DFT results

formula, space group, theory, wavenumber of the lowest-lying optical phonon at the Brillouin zone centre (negative if imaginary) [cm⁻¹]
Mg3AlGaSe6, R3m, rVV10, 22.19